Simulation summary

Crystal & Case & Functional & Remark & Isotropic component of the ¹⁷⁷Hf hyperfine tensor [MHz] & ¹⁷⁷Hf anisotropic hyperfine parameter b (A∥ = a + 2b) [MHz] \\
\hline
monoclinic HfO$_{2}$ & F substitutional on O paired with a N substitutional on O, charge -1, spin 1/2, on the O site with 4 Hf at a mean 2.20 Å and the O site with 3 Hf at a mean 2.08 Å, about C1 symmetry, nucleus: Hf with 6 O at 2.07 to 2.28 Å and 1 F at 2.17 Å, with the most spin & PBEsol on HSE06 geometries & hardly checked against measurements for such a metal; the orbital term is left out, and may be large; the isotropic part lacks core polarization & 3.97 & 6.60 \\